Simulation summary

* amorphous In-Ga-Zn oxide (In:Ga:Zn = 3:1:2), O atom (bonded to 2 In, 1 Ga and 1 Zn; 3.84 Å from the defect) at an O vacancy (charge 0; the missing O was bonded to 1 In and 3 Zn; nearest metals In at 1.7 Å, Zn at 2.0 Å, Zn at 2.3 Å, Zn at 2.5 Å and Zn at 3.4 Å): HSE06 on r2SCAN geometries (remark: such values missed their lab check; a learned potential made the glass; it may ionize in a larger cell) ¹⁷O C_Q 3.29 MHz